| formula | system | theory | remark | activation free energy at 25 °C (largest rise from the reactants or any earlier minimum) [kJ mol⁻¹] | log10 of the Eyring rate constant per bond (s⁻¹) at 25 °C and 1 M etchant | log10 of the dilute-limit bimolecular TST rate constant per bond in M⁻¹ s⁻¹ at 25 °C |
|---|---|---|---|---|---|---|
| Si-O bond-breaking reaction in wet etching of As-doped oxide (modeled as a Si(OH)3-OAs(OH)2 cluster) by aqueous OH⁻ | microsolvated by 3 extra waters, 1 mol/L etchant, associative route | ωB97M-V/SMD//B3LYP-D4 | this method missed its lab check | 40.8 | 5.7 | 8.3 |